First-principles data

We ran PBE on the (11-20) surface of HfSiC2 (R3m) (11.5 Å film) and found that its ionisation energy is 3.58 eV.